GaRuMg (I4mm, no. 107) | r2SCAN meta-GGA | ρ 7.05 g/cc | energy relative to competing phases 37 meV atom⁻¹ | energy of cohesion 3.87 eV/atom | D(EF) 0.40 per eV per atom
ScBiO4 (P2/c, no. 13) | r2SCAN meta-GGA (remark: no self-trapped carrier was found) | electron self-trapping energy 0.00 eV
Sc2Se2S (001) (C2/m, no. 12) | r2SCAN meta-GGA | surface formation energy 0.6 J/m^2
BeCdSe2 (I-42d, no. 122) | HSE06 hybrid DFT | computed minimum direct band gap 2.77 eV | computed Eg^SOC 2.65 eV